Simulation summary

GGA-PBEsol gives orthorhombic Ca₈Mg₂In (space group Imm2, No. 44) a volume of 35 Å³ per atom.
r²SCAN+rVV10 gives tetragonal Ti₂NbC₂N (space group I4mm, No. 107) a volume of 10 Å³ per atom.
r²SCAN gives tetragonal Ti₃InAl₂ (space group P4/mmm, No. 123) a volume of 17 Å³ per atom.
GGA-PBEsol gives hexagonal ScPdGa (space group P6̄m2, No. 187) a volume of 17 Å³ per atom.
GGA-PBEsol predicts that monoclinic Cu₂ZnSiS₃Te (space group Cc, No. 9) has a volume of 20 Å³ per atom.
PET-MAD-S 1.6+D3(BJ) (machine-learned potential) predicts that orthorhombic ordered Sn₀.₅Ge₀.₅SSe (space group P222, No. 16) (remark: doubtful: it relaxed to a cell whose proportions differ from the given one's by over 8%) has a volume of 30 Å³ per atom.
r²SCAN predicts that orthorhombic ordered Mg₀.₅Cd₀.₅S₀.₅Se₀.₅ (space group Pmc2₁, No. 26) has a volume of 26 Å³ per atom.
MACE-MPA-0 (machine-learned potential) predicts that orthorhombic Cr₅Al₆ (space group Immm, No. 71) (remark: not the ground state) has a volume of 15 Å³ per atom.
rVV10 predicts that monoclinic SbS₂ (space group C2/m, No. 12) has a volume of 25 Å³ per atom.
HSE12s predicts that hexagonal Ba₂Ag₃HgGa₆ (space group P6̄m2, No. 187) has a volume of 22 Å³ per atom.
GGA-PBEsol predicts that monoclinic ordered RbKAgAs₀.₅P₀.₅ (space group Pm, No. 6) has a volume of 30 Å³ per atom.
r²SCAN predicts that VRhNi2 (space group P4/mmm) has a volume of 12 Å³ per atom.
r²SCAN+rVV10 gives monoclinic NbSnS₃Se (space group Pm, No. 6) a volume of 23 Å³ per atom.
r²SCAN gives triclinic Cu₄P₄As₃N₅ (space group P1, No. 1) a volume of 14 Å³ per atom.
HSE predicts that orthorhombic Mg₃Hf₂ZrNi₃ (space group Amm2, No. 38) has a volume of 17 Å³ per atom.
GGA-PBEsol gives rhombohedral Ca₂Mg₂Cu (space group R3̄m, No. 166) a volume of 25 Å³ per atom.
GGA-PBEsol gives Zr4P3O (space group Cmmm) a volume of 16 Å³ per atom.
rev-vdW-DF2 predicts that Bi2In2STe5 (space group P2/m) has a volume of 31 Å³ per atom.
r²SCAN+SOC gives monoclinic Hf₃ZrGaSi (space group C2, No. 5) a volume of 19 Å³ per atom.
GGA-PBEsol gives tetragonal SrLaTi₂O₆ (space group P4/mmm, No. 123) a volume of 12 Å³ per atom.
r²SCAN gives hexagonal Ti₃Ru₂Sn₃ (space group P6̄2m, No. 189) a volume of 18 Å³ per atom.
r²SCAN predicts that tetragonal Zr₄GaCo (space group I422, No. 97) has a volume of 19 Å³ per atom.
MACE-MPA-0 (machine-learned potential) predicts that hexagonal UPdIn (space group P6̄2m, No. 189) has a volume of 22 Å³ per atom.
GGA-PBEsol gives orthorhombic Y₄CSeS (space group Imma, No. 74) a volume of 23 Å³ per atom.